DFT results

Crystal  Case  Functional  Remark  (-/+) charge transition level below the CBM [eV]
N on O's site in amorphous InGaZnO4 of low density (5.24 g/cm³)  at an O site originally bonded to Ga at 1.83 Å, Zn at 1.98 Å, In at 2.05 Å  HSE06 hybrid DFT  a learned potential made the glass; not checked against measurements, and a related check on crystals missed; the RPA puts such levels lower in energy; one site in one model  1.42